| crystal | case | theory | remark | result |
|---|---|---|---|---|
| AlN(10-10), with one NH2 on each top Al and one H on each top N | band of the antisymmetric N-H stretch of NH2 bonded to Hf (2 modes per cell) at the reacting site before the step N-H* + N-Hf(NH2)3* → (N)2Hf(NH2)2* + NH3 (earlier: HfCl4 binds at N-H and loses Cl as HCl, then NH3 replaces the grafted group's Cl with NH2, releasing HCl (three times)), 0.9 nm² cell | DFT (PBEsol) | not checked against measurements; another conformer than in r2SCAN+rVV10; rough, from few k-points | infrared intensity per cell, sum of the two in-plane polarizations 13 km/mol |
| α-cristobalite SiO$_{2}$(101) surface with 4.9 single silanol groups per nm² | band of the Al-O stretch of OH bonded to Al and Hf (mixed with the Hf-O stretch of OH bonded to Al and Hf; Hf-O stretch of OH bonded to Hf and Si; one mode per cell) at the reacting site after the step Hf-O-H* + AlMe3 → Hf-O-AlMe2* + CH4 (earlier: HfCl4 binds at O-H and loses Cl as HCl, then H2O replaces the grafted group's Cl with OH, releasing HCl (three times)), supercell cross-section 1.6 nm² | r2SCAN+rVV10 | not checked against measurements; the product may have lower forms; less sure, as it couples to atoms that were held | surface-normal component of the infrared intensity per cell 7.6 km/mol |
| (0001)-oriented β-Si$_{3}$N$_{4}$ with 6.0 OH and 6.0 NH surface species per nm² | band of the bend of OH bonded to Si (mixed with the antisymmetric Si-N stretch of NH bonded to two Si; Si-O stretch of OH bonded to Si; the higher in wavenumber of 2 such; one mode per cell) at the reacting site after the step O-H* + HfCl4 → O-HfCl3* + HCl, supercell cross-section 1.5 nm² | r2SCAN+rVV10 | not checked against measurements; the product may have lower forms | surface-normal component of the infrared intensity per cell 1.7 km/mol |
| hydroxylated α-Al$_{2}$O$_{3}$(0001) surface with 15.3 bridging OH groups per nm² | band of the antisymmetric Al-O stretch of O bonded to two Al and Hf (mixed with the skeletal bend at Hf bonded to Cl and three O; 3 modes per cell) at the reacting site after the step O-H* + (O)2HfCl2* → (O)3HfCl* + HCl (earlier: HfCl4 binds at O-H and loses Cl as HCl, then the grafted group loses Cl as HCl to another O-H), supercell cross-section 1.4 nm² | DFT (PBEsol) | not checked against measurements; the product may have lower forms; less sure, as it couples to atoms that were held; rough, from few k-points | infrared intensity per cell, sum of the two in-plane polarizations 710 km/mol |
| Si$_{0.5}$Ge$_{0.5}$(100) with every dimer's Si capped by OH and its Ge by H, the OH groups on alternate sides of the row | band of the antisymmetric Mo-O stretch of O bonded to Mo (one mode per cell) at the reacting site after the step O-H* + MoO2Cl2 → O-MoO2Cl* + HCl, supercell cross-section 1.2 nm² | rev-vdW-DF2 | not checked against measurements; one random arrangement of the alloy; the product may have lower forms | surface-normal component of the infrared intensity per cell 1.7 km/mol |
| hydroxylated hexagonal La$_{2}$O$_{3}$(0001) surface with 10.0 OH/nm² | band of the antisymmetric La-O stretch of O bonded to Hf and three La (mixed with the Hf-O stretch of OH bonded to Hf and two La; skeletal bend at La bonded to eight O; one mode per cell) at the reacting site before the step O-HfCl3* + H2O → O-HfCl2(OH)* + HCl (earlier: HfCl4 binds at O-H and loses Cl as HCl), supercell cross-section 1.2 nm² | r2SCAN+rVV10 | not checked against measurements; one of several forms of this termination | surface-normal component of the infrared intensity per cell 0.1 km/mol |
| clean Si$_{0.25}$Ge$_{0.75}$(001)-2×1 | band of the bend of SiH bonded to two Ge and Si (2 modes per cell) at the reacting site after the step SiH4(g) → SiH3* + H* (at the two atoms of one dimer (bare Si and bare Si)), supercell cross-section 2.5 nm² | r2SCAN+rVV10 | not checked against measurements; the product may have lower forms | surface-normal component of the infrared intensity per cell 0.3 km/mol |
| amorphous InGaZnO4 with 6.9 OH per nm² | band of the bend of OH bonded to two Zn (mixed with the bend of OH bonded to Ga and In; the lower in wavenumber of 2 such; one mode per cell) at the reacting site before the step O-H* + O-AlMe2* → (O)2AlMe* + CH4 (earlier: AlMe3 monomer binds at O-H and loses Me as CH4), 1.2 nm² cell | rev-vdW-DF2 | not checked against measurements; one small patch, and a learned potential made the glass | surface-normal component of the infrared intensity per cell 0.0 km/mol |
| bare Mo(110) | band of the bend of CH bonded to two C and two Mo (mixed with the C-C stretch of CH bonded to two C and Mo; the highest in wavenumber of 7 such; one mode per cell) at the reacting site before the step C5H5* → C5H4* + H* (earlier: Cp is adsorbed alone), 1.1 nm² cell | DFT (PBEsol) | not checked against measurements | surface-normal component of the infrared intensity per cell 0.0 km/mol |
| hydroxylated m-HfO$_{2}$(-111) with 2.3 terminal and 2.3 bridging OH groups per nm² | band of the symmetric C-H stretch of CH3 bonded to C (one mode per cell) at the reacting site after the step O-H* + Ru(EtCp)(dmpd) → O-Ru(EtCp)* + Hdmpd (dmpd = 2,4-dimethylpentadienyl), supercell cross-section 1.3 nm² | DFT (PBEsol) | not checked against measurements; the product may have lower forms | surface-normal component of the infrared intensity per cell 0.4 km/mol |
| hydroxylated wurtzite ZnO(0001) (5.6 bridging OH/nm²) | band of the rock of CH3 bonded to Si (the 3rd highest in wavenumber of 3 such; one mode per cell) at the reacting site after the step O-H* + SiMe3(NMe2) → O-SiMe3* + HNMe2, supercell cross-section 1.1 nm² | DFT (PBEsol) | not checked against measurements; the slab has an unscreened polarization field; the product may have lower forms | surface-normal component of the infrared intensity per cell 0.0 km/mol |
| Si(001)-(2×1) surface terminated with hydrogen except at the reaction site | band of the Ge-H stretch of GeH2 bonded to two Si (the higher in wavenumber of 2 such; one mode per cell) at the reacting site before the step Cl* + H* → HCl(g) (with one atom from each of two neighbouring top atoms that aren't dimerised (SiH-Cl and GeH-H); each site atom also has an outer H), supercell cross-section 2.4 nm² | rev-vdW-DF2 | not checked against measurements | surface-normal component of the infrared intensity per cell 4.3 km/mol |
| pristine Ir(111) slab | band of the antisymmetric N-C stretch of CH3 bonded to N (mixed with the rock of CH3 bonded to N; the 2nd highest in wavenumber of 3 such; one mode per cell) at the reacting site after the step Ti(NMe2)4 → Ti(NMe2)3* + NMe2*, supercell cross-section 1.0 nm² | rev-vdW-DF2 | not checked against measurements; the product may have lower forms | surface-normal component of the infrared intensity per cell 0.4 km/mol |
| pristine Rh(111) slab | band of the symmetric C-H stretch of CH2 bonded to C and Rh (mixed with the antisymmetric C-H stretch of CH3 bonded to C; symmetric C-H stretch of CH3 bonded to C; one mode per cell) at the reacting site after the step ZnEt2 → ZnEt* + Et*, supercell cross-section 1.0 nm² | rev-vdW-DF2 | not checked against measurements; the product may have lower forms | surface-normal component of the infrared intensity per cell 11 km/mol |
| 4H-SiC(0001) with 1 ML of OH atop the surface Si atoms | band of the Si-C stretch of CH3 bonded to Si (mixed with the rock of CH3 bonded to Si; 2 modes per cell) at the reacting site after the step O-H* + SiMe3(NMe2) → O-SiMe3* + HNMe2, supercell cross-section 1.0 nm² | DFT (PBEsol) | not checked against measurements; an idealized termination; the product may have lower forms | surface-normal component of the infrared intensity per cell 0.3 km/mol |
| GaN(0001), with NH2 on three in four of the top Ga atoms and NH3 on the rest | band of the N-H stretch of hydrogen-bonded NH3 bonded to Ga (mixed with the N-H stretch of hydrogen-bonded NH2 bonded to Ga; the highest in wavenumber of 3 such; 3 modes per cell), 1.0 nm² cell | DFT (PBEsol) | not checked against measurements; the slab has an unscreened polarization field | surface-normal component of the infrared intensity per cell 0.4 km/mol |